NaLi3Te2 (P-4m2) by PBEsol => elastic constant C13 16.13 GPa, elastic constant C33 43.67 GPa, elastic constant C44 14.25 GPa, Poisson's ratio (Hill) 0.260, aggregate compressional wave velocity VP 3.650 km s⁻¹, transverse wave speed cT in a polycrystalline solid 2.080 km s⁻¹
Tl2CdGeS4 (I-42m) by PBEsol => elastic constant C13 18.55 GPa, elastic constant C33 94.20 GPa, elastic constant C44 8.29 GPa, Poisson's ratio (Hill) 0.335, aggregate compressional wave velocity VP 2.823 km s⁻¹, transverse wave speed cT in a polycrystalline solid 1.407 km s⁻¹
CsNaHgSe2 (I-4m2) by WC => elastic constant C13 12.66 GPa, elastic constant C33 28.45 GPa, elastic constant C44 9.62 GPa, Poisson's ratio (Hill) 0.263, aggregate compressional wave velocity VP 2.553 km s⁻¹, transverse wave speed cT in a polycrystalline solid 1.449 km s⁻¹
ScIn2AlN4 (R-3m, No. 166) by PBEsol => elastic constant C13 99.21 GPa, elastic constant C33 409.2 GPa, elastic constant C44 100.3 GPa, Poisson's ratio (Hill) 0.259, aggregate compressional wave velocity VP 7.349 km s⁻¹, transverse wave speed cT in a polycrystalline solid 4.191 km s⁻¹
BaCo2O6 (P-31m, No. 162) by PBEsol => elastic constant C13 66.88 GPa, elastic constant C33 134.6 GPa, elastic constant C44 35.84 GPa, Γ-point frequency of the computational cell's topmost phonon branch 666.6 cm⁻¹, maximum local spin moment 1.138 μ_B, Poisson's ratio (Hill) 0.332
RuPdNi2 (P4/mmm) by HSE06 (remark: doubtful: a missing or small moment may come from starting with too little spin, or none) => elastic constant C13 204.6 GPa, elastic constant C33 278.9 GPa, elastic constant C44 144.3 GPa
Ba4SSe3 (P4/mmm, No. 123) by PBEsol => elastic constant C13 14.58 GPa, elastic constant C33 96.20 GPa, elastic constant C44 16.00 GPa, Poisson's ratio (Hill) 0.263, aggregate compressional wave velocity VP 3.838 km s⁻¹, transverse wave speed cT in a polycrystalline solid 2.178 km s⁻¹
Ta2W3Mn (R-3m, No. 166) by PBEsol => elastic constant C13 184.7 GPa, elastic constant C33 361.4 GPa, elastic constant C44 65.24 GPa, maximum local spin moment 0.950 μ_B, Poisson's ratio (Hill) 0.355, aggregate compressional wave velocity VP 4.712 km s⁻¹